DFT results

Q: What does mBJ give for GaBNP (space group P-6m2)?
A: The directional harmonic mean hole mass ⟨1/m_h*⟩⁻¹ is 0.357 m₀.